Calculated properties

r²SCAN+rVV10 predicts that one adsorbed Al atom on an Ta(100) substrate has an adatom–Ta bond length (shortest) at the most stable site of 2.74 Å, an adatom z coordinate at its ground-state site, with the clean surface's topmost atom at z = 0 of 1.47 Å, a Bader charge q in the most favorable site of 0.13 e and an absolute Hirshfeld spin moment of the adatom at its most stable site of 0.00 μB.